Computed values

* Mg<sub>4</sub>Pd<sub>5</sub>Cu intermetallic in No. 123, (101) slab, slab thickness = 12.3 Å: optB88-vdW DOS within ~0.2 eV of E<sub>F</sub> 0.314 states/eV per atom
* platinum gallium germanide (PtGaGe) in No. 216, (110) slab, slab thickness = 10.5 Å: HSE06 (remark: doubtful) DOS within ~0.2 eV of E<sub>F</sub> 0.296 states/eV per atom
* LaAu4 in I4/mmm: HISS DOS within ~0.2 eV of E<sub>F</sub> 0.290 states/eV per atom
* palladium sulfide (PdS) in No. 194, (11-20) slab, slab thickness = 5.4 Å: PBEsol DOS within ~0.2 eV of E<sub>F</sub> 0.587 states/eV per atom
* Ag2Cu5 in I4/mmm: HSE06 DOS within ~0.2 eV of E<sub>F</sub> 0.236 states/eV per atom
* IrRh<sub>2</sub> intermetallic in No. 141, (001) slab, slab thickness = 11.4 Å: r2SCAN DOS within ~0.2 eV of E<sub>F</sub> 1.259 states/eV per atom
* nickel hafnium germanide (Ni<sub>2</sub>HfGe<sub>2</sub>) in No. 129, (100) slab, slab thickness = 3.8 Å: LDA DOS within ~0.2 eV of E<sub>F</sub> 0.672 states/eV per atom
* SrCuAsF in No. 129, (100) slab, slab thickness = 10.2 Å: MS1 DOS within ~0.2 eV of E<sub>F</sub> 0.265 states/eV per atom
* B19 TiPd, (100) slab, slab thickness = 9.1 Å: HSE06 DOS within ~0.2 eV of E<sub>F</sub> 0.775 states/eV per atom
* LaPtGeSi in P21/m, (110) surface, 9.0 Å film: PBEsol DOS within ~0.2 eV of E<sub>F</sub> 0.583 states/eV per atom
* CaIrO3 in Cmcm, (110) surface, 12.1 Å film: GAM DOS within ~0.2 eV of E<sub>F</sub> 0.535 states/eV per atom, spin polarisation near the Fermi level -7.92 %
* BaPd<sub>2</sub>Sn<sub>2</sub> intermetallic in No. 129, (100) slab, slab thickness = 9.5 Å: mTASK DOS within ~0.2 eV of E<sub>F</sub> 0.495 states/eV per atom
* hafnium zirconium carbide (Hf<sub>2</sub>Zr<sub>2</sub>C<sub>3</sub>) in No. 2, (001) slab, slab thickness = 16.8 Å: r²SCAN+SOC DOS within ~0.2 eV of E<sub>F</sub> 0.503 states/eV per atom
* RhPdZnGa intermetallic in No. 99, (110) slab, slab thickness = 8.6 Å: PBEsol DOS within ~0.2 eV of E<sub>F</sub> 0.356 states/eV per atom
* ZnIn8 in I4/mmm: LDA (remark: doubtful) DOS within ~0.2 eV of E<sub>F</sub> 0.406 states/eV per atom
* Hf<sub>2</sub>Nb<sub>2</sub>Zn intermetallic in No. 139, (110) slab, slab thickness = 4.7 Å: r2SCAN DOS within ~0.2 eV of E<sub>F</sub> 0.993 states/eV per atom
* SrPtGe in P213, (001) surface, 9.9 Å film: r2SCAN DOS within ~0.2 eV of E<sub>F</sub> 0.467 states/eV per atom
* ordered WGe<sub>0.5</sub>Si<sub>1.5</sub> in No. 11, (001) slab, slab thickness = 7.9 Å: v2-sregTM DOS within ~0.2 eV of E<sub>F</sub> 0.456 states/eV per atom
* Sr<sub>6</sub>N<sub>2</sub>OF<sub>3</sub> in No. 12, (010) slab, slab thickness = 5.6 Å: AM05 (remark: doubtful: the average over energy may be far from the value at the Fermi level itself, and can even change the other way) DOS within ~0.2 eV of E<sub>F</sub> 0.164 states/eV per atom
* Ta<sub>6</sub>Mo intermetallic in No. 139: PBEsol DOS within ~0.2 eV of E<sub>F</sub> 1.214 states/eV per atom
* MoPt<sub>2</sub> intermetallic in No. 71, (001) slab, slab thickness = 8.3 Å: PBEsol DOS within ~0.2 eV of E<sub>F</sub> 0.878 states/eV per atom
* PtPd<sub>4</sub>Cu<sub>4</sub> intermetallic in No. 139, (110) slab, slab thickness = 11.4 Å: r²SCAN+SOC DOS within ~0.2 eV of E<sub>F</sub> 0.776 states/eV per atom
* Ni<sub>2</sub>AuSn<sub>4</sub> intermetallic in No. 166, (11-20) slab, slab thickness = 8.4 Å: PBEsol DOS within ~0.2 eV of E<sub>F</sub> 0.625 states/eV per atom
* MoNi<sub>2</sub> intermetallic in No. 191: r2SCAN DOS within ~0.2 eV of E<sub>F</sub> 0.805 states/eV per atom, Fermi velocity averaged over the Fermi surface 4.333 10⁵ m/s